Calculated properties

Q: What does r²SCAN+rVV10 give for C20H12F4N2 (P21/c)?
A: The per-atom electron population of the occupied F(2p) states is 5.2 and the normalized first moment of the occupied F 2p projected density of states about the VBM is -6.46 eV.

Task: estimate the r2SCAN result for AgErSi (P-62m, No. 189).
Answer: real part of the dielectric constant at a wavelength of 633 nm 8.0 and imaginary part of the relative permittivity at 633 nm 18